Simulation summary

Formula & Functional & Result \\
\hline
film of Pb(001) on TaN-terminated TaN(0001) (ε-TaN structure) & r2SCAN+rVV10 & reversible work per unit area to separate the interface into two free surfaces 1.08 J/m^2; adhesion work (no more than twice the surface energy of the metal) 0.933 J/m^2; contact angle (CA) 0 deg; vertical distance across the interface 2.37 angstrom \\
rhombohedral Sb$_2$Te$_3$(0001)/monoclinic Nb$_2$O$_5$(100) & r2SCAN+rVV10 & work per unit area to separate the interface into two free surfaces 0.294 J/m^2; shortest distance across the interface 3.14 angstrom; interface dipole barrier -0.227 eV \\